| crystal | system | method | remark | single-point removal energy of neutral HfBr with no geometry optimization [eV] |
|---|---|---|---|---|
| a-HfO2 with each replaced O exchanged for 2 Br, 2.5 per nm², starting from the bare surface | recoil ejection of HfBr from the surface, kick along the outward normal to the group HfBr as a whole with ligands that it shared with its neighbours, which has 3 Hf-O, 3 Hf-Br and 1 Br-Hf bonds to the surface and whose Hf lies 1.62 Å below the highest atom, 1.19 nm² cell at 0 K | PBEsol on r²SCAN geometries | not checked against measurements; a learned potential made the glass | 18.32 |